Computed values

Task: estimate the rev-vdW-DF2//r2SCAN+rVV10 result for the reaction Ru(EtCp)2 → C14H17Ru* + H* (by C-H scission; Ru(EtCp)2 = bis(ethylcyclopentadienyl)ruthenium) at a full inhibitor layer of benzoic acid (bound by PhCOOH → C7H5O2* + ½ H2; 1.9 per nm²), less one molecule per cell, on Ru(0001) (clean surface) (in-plane cell area 1.57 nm²) (remark: not checked against measurements; no path to this product was searched; the inhibitors move aside, over an unknown barrier).
Answer: final-state energy with products adsorbed, relative to reactants at infinite separation -3.02 eV

Q: What does transition-state theory on optB88-vdW//r2SCAN+rVV10 give for the reaction Ru(tmm)(CO)3 → Ru(tmm)(CO)2* + CO (Ru(tmm)(CO)3 = tricarbonyl(trimethylenemethane)ruthenium) at a full inhibitor layer of 3-hexyne (bound by hexyne + H* → C6H11*; 2.7 per nm²), less one molecule per cell, on amorphous WO3 with an OH density of 4.1 nm⁻², as a model of native W oxide (1.46 nm² surface unit cell, gas-phase pressure of 10 Pa) (remark: not checked against measurements; from a constrained structure, not a true saddle; one patch of a glass that a learned potential made; with estimated vibrations)?
A: The Ea(from adsorbed state, 250 °C) in the Arrhenius rate law is 1.90 eV, the decadic logarithm of the rate coefficient in s⁻¹ for reaction out of the adsorbed state at 250 °C is -5.3, the common logarithm of the rate coefficient for the reverse process (per second) at 250 °C is 8.4 and the log10 of the reaction probability at 250 °C is -15.3.

Task: estimate the optB88-vdW//r2SCAN+rVV10 result for the reaction [C4H7O2]* + Ru(EtCp)2 → EtCp* + [C4H7O2]Ru(EtCp)* (Ru(EtCp)2 = bis(ethylcyclopentadienyl)ruthenium) at a full inhibitor layer of butanoic acid (bound by nPrCOOH → C4H7O2* + ½ H2; 6.1 per nm²) on Cu(111) (clean surface) (in-plane cell area 1.48 nm²) (remark: not checked against measurements; a surface atom is drawn up, over an unknown barrier; from a constrained structure, not a true saddle).
Answer: energy of the transition state with respect to the separated reactants 6.47 eV and energy barrier with respect to the adsorbed state 7.14 eV

Task: estimate the r2SCAN+rVV10 result for the reaction MoOCl3* + H2 → MoHOCl2* + HCl on disordered RuO2 layer on Ru(0001), with 3.8 OH per nm² (a model of ruthenium's native oxide), carrying the product of O-H* + MoOCl4 → O-MoOCl3* + HCl (in-plane cell area 1.57 nm²) (remark: one patch of a glass that a learned potential made).
Answer: H–Cl separation at the saddle point for the bond that forms 1.43 angstrom, Mo–H separation at the saddle point for the bond that forms 1.82 angstrom, transition-state distance of the cleaved H-H bond 1.15 angstrom, dTS(Mo–Cl) of the bond cleaved in the reaction 2.85 angstrom, lower bound on the magnitude of the imaginary vibrational frequency at the transition state 211 cm^-1 and ΔE_ZPE of the transition state with respect to the isolated reactants 0.09 eV

Q: What does transition-state theory on optB88-vdW//r2SCAN+rVV10 give for the reaction Si(OH)(OtBu)3 → Si(OtBu)3* + OH* (Si(OH)(OtBu)3 = tris(tert-butoxy)(hydroxy)silane) at a full inhibitor layer of butanethiol (bound by BuSH → C4H9S* + ½ H2; 5.9 per nm²), less one molecule per cell, on Mo(110) (clean surface) (1.54 nm² surface unit cell, gas-phase pressure of 10 Pa) (remark: not checked against measurements; a structure isn't fully relaxed; a surface atom is drawn up, over an unknown barrier; from a constrained structure, not a true saddle; the final products' energy is unknown; with estimated vibrations)?
A: The base-10 logarithm of the per-site net rate in s⁻¹ at 150 °C, assuming no competing reactions is -80.1, the base-10 logarithm of the per-site net rate in s⁻¹ at 250 °C, assuming no competing reactions is -65.5 and the base-10 logarithm of the per-site net rate in s⁻¹ at 350 °C, assuming no competing reactions is -55.6.

Task: estimate the ωB97M-V//r2SCAN+rVV10 result for the reaction O-H* + RuCpEt(CO)2 → O-RuEt(CO)2* + CpH (RuCpEt(CO)2 = dicarbonyl(cyclopentadienyl)(ethyl)ruthenium) at a full inhibitor layer of bis(dimethylamino)dimethylsilane (bound by SiMe2(NMe2)2 + H* → SiC4H12N* + C2H7N; 2.1 per nm²) on amorphous SiO2 with 4.1 OH per nm² (1.45 nm² cell) (remark: not checked against measurements; one patch of a glass that a learned potential made; the slab has a lower form).
Answer: final-state energy with products adsorbed, relative to reactants at infinite separation 1.40 eV

Task: estimate the transition-state theory on optB88-vdW//r2SCAN+rVV10 result for the reaction Mo(CO)6 → Mo(CO)5* + CO* at a full inhibitor layer of 1,2,4-triazole (bound by triazole → C2H2N3* + ½ H2; 5.6 per nm²) on bare TiN(100) (1.78 nm² cell, gas at 10 Pa) (remark: not checked against measurements; from a constrained structure, not a true saddle; its electronic state is in doubt; the final products' energy is unknown; with estimated vibrations).
Answer: base-10 logarithm of the per-site net rate in s⁻¹ at 150 °C, assuming no competing reactions -47.2, base-10 logarithm of the per-site net rate in s⁻¹ at 250 °C, assuming no competing reactions -38.6 and base-10 logarithm of the per-site net rate in s⁻¹ at 350 °C, assuming no competing reactions -32.7

Task: estimate the rev-vdW-DF2//r2SCAN+rVV10 result for the reaction O-H* + Ru(tmm)(CO)3 → O-Ru(CO)3(tmm·H)* (Ru(tmm)(CO)3 = tricarbonyl(trimethylenemethane)ruthenium) on Si0.5Ge0.5(100), with OH on each dimer's Si and H on its Ge, on alternate sides of the row (1.22 nm² cell) (remark: r2SCAN+rVV10 missed its lab check on barriers; a lower path may exist; one random arrangement of the alloy; the saddle covers only part of the step; the saddle may be that of another motion).
Answer: energy barrier with respect to the adsorbed state 1.00 eV and energy of the transition state with respect to the separated reactants 0.44 eV

Q: What does transition-state theory on r2SCAN+rVV10 give for the reaction MoO2Cl2 → MoO2Cl* + Cl* at a full inhibitor layer of (dimethylamino)trimethylsilane (bound by SiMe3(NMe2) → SiC3H9* + C2H6N*; 1.2 per nm²) on (2×1) oxygen-covered W(110) surface (½ ML in threefold sites) (1.70 nm² surface unit cell, gas-phase pressure of 10 Pa) (remark: not checked against measurements; an unconfirmed saddle; the product can fall back, so it assumes a further step that takes 1 s; with estimated vibrations)?
A: The base-10 logarithm of the per-site net rate in s⁻¹ at 250 °C, assuming no competing reactions is 2.4, the base-10 logarithm of the per-site net rate in s⁻¹ at 400 °C, assuming no competing reactions is 1.9 and the base-10 logarithm of the per-site net rate in s⁻¹ at 550 °C, assuming no competing reactions is 1.0.

Task: estimate the transition-state theory on r2SCAN+rVV10 result for the reaction O-H* + HfCpCl3 → O-HfCl3* + CpH (HfCpCl3 = trichloro(cyclopentadienyl)hafnium) at a full inhibitor layer of aniline (bound by aniline + OH* → C6H6N* + H2O; 4.2 per nm²), less one molecule per cell, on amorphous HfO2 surface bearing 6.7 OH groups per nm² (1.19 nm² surface unit cell, gas-phase pressure of 10 Pa) (remark: not checked against measurements; one patch of a glass that a learned potential made; with estimated vibrations).
Answer: log10 of the forward prefactor in s⁻¹ at 250 °C, with the adsorbed state as the initial state 12.0 and decadic logarithm of the rate coefficient in s⁻¹ for reaction out of the adsorbed state at 250 °C -0.7

Q: What does optB88-vdW//r2SCAN+rVV10 give for H2 adsorbed on β-Si3N4(0001) with 6.0 OH and 6.0 NH per nm², carrying the product of O-H* + RuCp2 → O-Ru(C5H5)* + CpH (in-plane cell area 1.50 nm²) (remark: not checked against measurements; the slab has a lower form)?
A: The energy of molecular adsorption, with negative values meaning bound is -0.45 eV.

Task: estimate the transition-state theory on HSE06-D3(BJ)//r2SCAN+rVV10 result for the reaction O-[C5H13O2Si]* + HfCl4 → O-HfCl3* + [C5H13O2Si]Cl* at a full inhibitor layer of trimethoxy(propyl)silane (bound by Si(nPr)(OMe)3 + H* → SiC5H13O2* + CH4O; 2.0 per nm²) on amorphous TiO2 surface bearing 4.1 OH groups per nm² (1.46 nm² surface unit cell, gas-phase pressure of 10 Pa) (remark: not checked against measurements; from a constrained structure, not a true saddle; one patch of a glass that a learned potential made; the product can fall back, so it assumes a further step that takes 1 s; the top may be a constrained point on the way into the layer; with estimated vibrations).
Answer: base-10 logarithm of the per-site net rate in s⁻¹ at 250 °C, assuming no competing reactions -6.1 and base-10 logarithm of the per-site net rate in s⁻¹ at 350 °C, assuming no competing reactions -6.8

Task: estimate the transition-state theory on optB88-vdW//r2SCAN+rVV10 result for bis(tert-butylimido)bis(dimethylamido)molybdenum adsorbed on Co(0001) (clean surface) (1.47 nm² surface unit cell, gas-phase pressure of 10 Pa) (remark: not checked against measurements).
Answer: log10(equilibrium coverage) of the molecularly adsorbed species at 250 °C, as a fraction of sites and with reactions neglected 0.0

Q: What does rev-vdW-DF2//r2SCAN+rVV10 give for the reaction [C4H9S]* + MoO2Cl2 → Cl* + [C4H9S]MoO2Cl at a full inhibitor layer of butanethiol (bound by BuSH + OH* → C4H9S* + H2O; 5.8 per nm²) on hydroxylated (0001) face of hexagonal La2O3 at an areal OH density of 10.0 nm⁻² (in-plane cell area 1.20 nm²) (remark: not checked against measurements; other bonds change too; the slab has a lower form; the surface has many forms, and lower ones may exist)?
A: The ΔE_rxn (separated reactants → separated products) is -0.27 eV.

Task: estimate the transition-state theory on rev-vdW-DF2//r2SCAN+rVV10 result for tricarbonyl(trimethylenemethane)ruthenium adsorbed on clean WC(0001) (W-terminated) (in-plane cell area 0.88 nm²) (remark: not checked against measurements; the adsorbed molecule has a nearly broken bond).
Answer: kB T² d ln k_des/dT for molecular desorption at 250 °C 6.00 eV, lg(k_des/s⁻¹), molecular desorption, T = 150 °C -51.1, lg(k_des/s⁻¹), molecular desorption, T = 250 °C -37.4, lg(k_des/s⁻¹), molecular desorption, T = 350 °C -28.1 and lg(k_des/s⁻¹), molecular desorption, T = 450 °C -21.5

Q: What does HSE06-D3(BJ)//r2SCAN+rVV10 give for the reaction O-H* + MoO2(acac)2 → O-MoO2(acac)* + Hacac (MoO2(acac)2 = bis(acetylacetonato)dioxomolybdenum) at a full inhibitor layer of aniline (bound by aniline + OH* → C6H6N* + H2O; 4.5 per nm²) on amorphous Al2O3 surface bearing 7.2 OH groups per nm² (in-plane cell area 1.11 nm²) (remark: not checked against measurements; a surface atom is drawn up, over an unknown barrier; from a constrained structure, not a true saddle; one patch of a glass that a learned potential made; the slab has a lower form)?
A: The energy of the transition state with respect to the separated reactants is 4.70 eV.

Q: What does transition-state theory on HSE06-D3(BJ)//r2SCAN+rVV10 give for H2 adsorbed on amorphous Ta2O5 with 4.7 OH per nm², carrying the product of Mo(cht)(CO)3 → Mo(cht)(CO)2* + CO (1.27 nm² cell, gas at 10 Pa) (remark: not checked against measurements; one patch of a glass that a learned potential made; the slab has a lower form)?
A: The log10(equilibrium coverage) of the molecularly adsorbed species at 250 °C, as a fraction of sites and with reactions neglected is -8.4.

Q: What does transition-state theory on r2SCAN+rVV10 give for H2O adsorbed on a full inhibitor layer of ethanol (bound by EtOH + OH* → C2H5O* + H2O; 4.5 per nm²) on hydroxylated monoclinic ZrO2(-111) with 4.5 bridging OH nm⁻² (1.33 nm² surface unit cell, gas-phase pressure of 10 Pa) (remark: this method missed its lab check on layers' densities and losses)?
A: The log10(equilibrium coverage) of the molecularly adsorbed species at 250 °C, as a fraction of sites and with reactions neglected is -0.7.

Task: estimate the r2SCAN+rVV10 result for the reaction Ru(dmpd)2 → C14H21Ru* + H* (by C-H scission; Ru(dmpd)2 = bis(2,4-dimethylpentadienyl)ruthenium) on Pt(111) (clean surface) (in-plane cell area 1.07 nm²) (remark: its electronic state is in doubt).
Answer: net Bader charge of the reacting C atom at the TS -0.17 e and net Bader charge of the reacting H atom at the TS 0.05 e

Task: estimate the transition-state theory on optB88-vdW//r2SCAN+rVV10 result for the reaction Si-H* + MoOCl4 → Si-Cl* + MoHOCl3 on Si(100)-(2×1) surface with one NH2 and one H per dimer and all NH2 groups aligned on one side of the row (1.18 nm² surface unit cell, gas-phase pressure of 10 Pa) (remark: r2SCAN+rVV10 missed its lab check on sticking probabilities; an electron probably moves on adsorption; with estimated vibrations).
Answer: base-10 logarithm of the per-site net rate in s⁻¹ at 150 °C, assuming no competing reactions 3.3, base-10 logarithm of the per-site net rate in s⁻¹ at 250 °C, assuming no competing reactions 4.1, base-10 logarithm of the per-site net rate in s⁻¹ at 350 °C, assuming no competing reactions 4.0 and base-10 logarithm of the per-site net rate in s⁻¹ at 450 °C, assuming no competing reactions 3.8

Task: estimate the r2SCAN+rVV10 result for the reaction O-H* + Ru(EtCp)2 → O-Ru(EtCp)* + EtCpH (Ru(EtCp)2 = bis(ethylcyclopentadienyl)ruthenium) at a full inhibitor layer of butanethiol (bound by BuSH + OH* → C4H9S* + H2O; 4.1 per nm²), less one molecule per cell, on amorphous MoO3 with 4.1 × 10¹⁴ OH/cm² (model of Mo native oxide) (in-plane cell area 1.46 nm²) (remark: not checked against measurements; a spectator ligand has slipped on or left its metal; from a constrained structure, not a true saddle; one patch of a glass that a learned potential made).
Answer: energy of the transition state with respect to the separated reactants 0.88 eV, energy barrier with respect to the adsorbed state 1.87 eV and change in transition-state energy on inhibition, inhibited minus uninhibited, most favourable site on each surface 1.01 eV

Task: estimate the transition-state theory on r2SCAN+rVV10 (no better than guessing on published processes) result for the initial uptake of dicobalt hexacarbonyl tert-butylacetylene with no inhibitor on bare Ru(0001) versus amorphous SiO2 with 4.1 OH per nm² (precursor at 10 Pa) (remark: this method missed its lab check on sticking probabilities; first steps on ideal surfaces, not a film's selectivity; one patch of a glass that a learned potential made; the limits are for a further step that takes 1 s or no time; the slab has a lower form; this approach missed its lab check on selectivity; uptake on Ru(0001) may be too high; uptake on SiO2 is rough).
Answer: upper bound on log10 of the uptake-rate ratio, Ru(0001) to SiO2, at 150 °C 13.6

Q: What does transition-state theory on r2SCAN+rVV10 (no better than guessing on published processes) give for the initial uptake of Mo(CO)6 with no inhibitor on bare Mo(110) versus α-cristobalite SiO2(101) with 4.9 NH2 per nm² (10 Pa precursor partial pressure) (remark: this method missed its lab check on sticking probabilities; first steps on ideal surfaces, not a film's selectivity; the slab has a lower form; this approach missed its lab check on selectivity; uptake on Mo(110) may be too high)?
A: The log10 of the uptake rate on Mo(110) over that on aminated cristobalite (150 °C) is 12.1, the log10 of the uptake rate on Mo(110) over that on aminated cristobalite (250 °C) is 10.6 and the log10 of the uptake rate on Mo(110) over that on aminated cristobalite (350 °C) is 9.5.